DFT results

- an O vacancy near the interface of Al2O3 on As-terminated In0.5Ga0.5As(001), 5.2 Å into the amorphous Al2O3 from interface 1, the upper As-terminated (001) face of In0.5Ga0.5As against Al2O3, at a site bonded to 3 Al: TASK (remark: one site in one model; shallow levels aren't counted) stable charge with the Fermi level at the VBM of In0.5Ga0.5As 1 e, stable charge with the Fermi level at the CBM of In0.5Ga0.5As 0.00 e